WC run on Ti2PtAl3 [Imma], neutral Ti vacancy (VTi) (next to 10 Al and 2 Ti), 24-atom cell finished: density of states within about 0.4 eV of the Fermi level = 0.657 states/eV per atom
MVS run on Nb2W2S7Te [P1], neutral Nb vacancy (4-fold site), 24-atom cell finished: density of states within about 0.4 eV of the Fermi level = 0.337 states/eV per atom
rVV10 run on Zr2TiSe3Te3 [P3m1], substitutional As impurity at the Se site (AsSe) (site 3 of 3), 1 in 12 finished: density of states within about 0.4 eV of the Fermi level = 0.335 states/eV per atom
SCAN+rVV10 run on BaSrMgTaO6 [F-43m], K substituting for Sr, 1 in 4 finished: density of states within about 0.4 eV of the Fermi level = 0.741 states/eV per atom
HSE06 run on ScNi4Au [F-43m] finished: density of states within about 0.4 eV of the Fermi level = 0.515 states/eV per atom
HSE06 run on TaCu2Zn3 [P4/mmm], neutral Zn antisite on the Ta site (ZnTa), 24-atom cell finished: density of states within about 0.4 eV of the Fermi level = 0.282 states/eV per atom
SCAN+rVV10 run on Hf3VC2As2 [P3m1] finished: density of states within about 0.4 eV of the Fermi level = 0.437 states/eV per atom
r²SCAN+rVV10 run on Pt2Ge [P31m], Au substituting for Pt (11-fold site), 1 in 18 finished: density of states within about 0.4 eV of the Fermi level = 0.159 states/eV per atom
r2SCAN run on YCo4Ni8 [C2/m], neutral Co antisite on the Ni site (CoNi) (10-fold site), 26-atom cell finished: density of states within about 0.4 eV of the Fermi level = 0.956 states/eV per atom, spin polarisation near the Fermi level = -66.77 %, net spin moment of the cell = 23.54 μB, largest spin moment on one atom = 1.746 μB
HISS run on K3ZrNb2O9 [P-3m1], substitutional Sb impurity at the Nb site (SbNb), 1 in 6 finished: density of states within about 0.4 eV of the Fermi level = 0.320 states/eV per atom
r2SCAN run on AgCu3V4O12 [Im-3] (remark: doubtful: a missing or small moment may come from starting with too little spin, or none) finished: density of states within about 0.4 eV of the Fermi level = 0.378 states/eV per atom
r2SCAN run on ScCu9In2 [C2/m], neutral Cu vacancy (site 3 of 3), 36-atom cell finished: density of states within about 0.4 eV of the Fermi level = 0.464 states/eV per atom